DFT results

crystal & space group & case & method & result \\
\hline
monoclinic tantalum selenide Ta2Se3 & P21/m, No. 11 & -0.75% equibiaxial strain in (100) & GGA-PBEsol & mean density of states in a window of roughly ±0.2 eV centred on E_F 0.364 states/eV per atom; strain-induced change in total energy 1.305 meV atom⁻¹; average of the two in-plane principal stresses (tension taken as positive) -1.510 GPa \\
TaCrSi3C5 & P3m1 & - & GGA-PBEsol & formation enthalpy 0.0 eV atom⁻¹ \\